With HSE06 hybrid DFT, we obtain for Ni in an interstitial position in tetragonal BaTiO$_3$ (remark: the perfect host is probably unstable at 0 K; a lower state may be missing; this method missed its lab check on levels) a spectral width of the emission at T = 300 K (e⁻ capture, initial q = +3) of 0.65 eV.
Calculations on vanadium incorporated on the Al sublattice in YAl$_3$N$_4$ (Cm) (chemically ordered alloy, 2a site, 4 N neighbors, mean bond length 1.95 Å) with HSE06 hybrid DFT (remark: this method missed its lab check on levels) yield a full width at half maximum of the emission band at 300 K for hole capture at charge 0 of 0.61 eV.